Compound & Theory & CBO (β-Al0.5In0.25Ga1.25O3 relative to β-In0.25Ga1.75O3) [eV] & Theoretical band gap of β-In0.25Ga1.75O3 [eV] & Theoretical band gap of β-Al0.5In0.25Ga1.25O3 [eV] \\
\hline
β-In0.25Ga1.75O3–β-Al0.5In0.25Ga1.25O3 heterointerface on a (001) β-Al0.5In0.5GaO3 substrate & a dielectric-dependent hybrid+SOC & 0.324 & 4.66 & 4.90 \\